DFT results

HSE06 on r2SCAN+rVV10 geometries run on HfO2 in the orthorhombic Pbcn structure with 6.25% La on the cation sublattice and 1.56% charge-compensating vacancies on the O sublattice, clamped to the polar phase's (001) plane at -3% biaxial strain, in its own lowest orientation, one quasi-random Hf30La2O63 cell (remark: not checked against measurements) finished: HOMO energy relative to the polar Pca2_1 film, anion-aligned = -0.25 eV, CBM relative to the polar Pca21 film's CBM, anion-aligned = -0.69 eV
HSE06 on r2SCAN+rVV10 geometries run on t-ZrO2:La (P42/nmc) with 6.25% La on the cation sublattice and 1.56% charge-compensating V_O on the O sublattice, clamped to the polar phase's (111) plane at +1% biaxial strain, in its own lowest orientation, one quasi-random Zr30La2O63 cell (remark: not checked against measurements) finished: HOMO energy relative to the polar Pca2_1 film, anion-aligned = -0.05 eV, CBM relative to the polar Pca21 film's CBM, anion-aligned = 0.58 eV